Simulation summary

| Formula | Space group | Case | Functional | DOS near EF (about ±0.2 eV) [states/eV per atom] |
|---|---|---|---|---|
| Ta2BP | R-3m, No. 166 | (11-20) surface, slab thickness = 8.3 Å | revPBE | 0.536 |